First-principles data

compound & space group & theory & compression modulus [GPa] \\
\hline
VCrF$_6$ & R$\bar{3}$ & DFT (LDA) & 66 \\
Hf$_4$Zr$_2$C$_3$N$_3$ & C2/m & MACE-MPA-0 (machine-learned potential) & 258 \\